Pb2MnTeO6 (Fm-3m): theory against experiment

Density
- calculated, r2SCAN: 8.72 g/cm³
- calculated, r²SCAN+U: 8.66 g/cm³
- lab: 8.643 g/cm³ (cubic, single crystal, X-ray density)